formula  space group  system  theory  remark  result
rhombohedral Ag1 Au3 In1 La1  R3m  -  r2SCAN  -  Γ-point frequency of the computational cell's topmost phonon branch 199.5 cm⁻¹
rhombohedral Cu2 In4 Ni1  R-3m  (0001) plane strained biaxially by +3%  AM05  -  electronic density of states near the Fermi level (within about 0.2 eV) 0.436 states/eV per atom; mean in-plane stress (negative in compression) 2.833 GPa
Hf4ZnC2P  P-6m2  -  r2SCAN  -  calculated density 10.99 g/cm³; avg. NN distance r_NN 2.420 Å; lattice constant a 3.343 Å; cell parameter along the c axis 13.02 Å; mean distance d_avg of the 3 nearest atoms from the Hf site 2.303 Å
half-Heusler TaRhSn  -  -  r2SCAN  -  lattice constant a 6.161 Å; calculated density 11.43 g/cm³; avg. NN distance r_NN 2.668 Å
In2S2Se  I41md  -  PBEsol  -  mean atomic volume 30.5 Å³/atom
orthorhombic Al4 As4 Ga1 Sb1  Imm2  under an applied pressure of 6 GPa  PBEsol  -  minimum optical phonon frequency ω_min at the Γ point (imaginary modes negative) 46.72 cm⁻¹
Ni3In  Pm-3m  -1.2% uniaxial strain along [001]  HSE06  without LO-TO splitting  highest optical phonon frequency at Γ 255 cm⁻¹
tetragonal Ag2 Ge1 Mn1 S4  I-4  -  HISS  -  net magnetization 0.00 μB/atom
La2CuAuZn4Ge2  Amm2  -  HSE06  -  ΔH_f -0.58 eV atom⁻¹
Na3BiSb2Te6  C2/m  -  TASK  -  electron band mass 0.20 m_e
Pb6CdSTe6  R3m  -  PBEsol  -  bulk elastic modulus 48 GPa
Hf2TiTe6  C2/m  -  rVV10  -  bulk elastic modulus 30 GPa
triclinic In4 S2 Se1 Te3  P1  (010) plane strained biaxially by -1%  DD-RSH-CAM  -  computed E_g (direct) 2.100 eV
rhombohedral Co1 Ni1 Se2  R-3m  -  AM05  -  electronic density of states near the Fermi level (within about 0.2 eV) 0.896 states/eV per atom; average Fermi velocity 1.962 10⁵ m/s; spin polarization near E_F -57.01 %; largest local magnetic moment (spin contribution) 0.469 μ_B
rhombohedral As2 La1 Ru1  R-3m  -  optB88-vdW  doubtful: it includes the strain energy of another functional's geometry  ΔH_f -0.72 eV atom⁻¹
rhombohedral Al4 As4 In1 P1  R3m  +0.75% axial strain in the [0001] direction  PBEsol  -  energy relative to the unstrained structure 0.494 meV per atom; σ_uniaxial (tensile > 0) 0.907 GPa